Computed values

| Formula | Space group | Case | Method | Remark | f-orbital spin population in the atom's PAW sphere [electrons] |
|---|---|---|---|---|---|
| hexagonal La$_2$O$_3$ | P$\bar{3}$m1, #164 | antimony dopant on a lanthanum site, charge -1, spin 1/2, about Cs symmetry, nucleus: Sb with 3 O at 2.04 to 2.17 Å, part of the defect and with the most spin | DFT-HSE06 | this charge is never the stable one | 0.002 |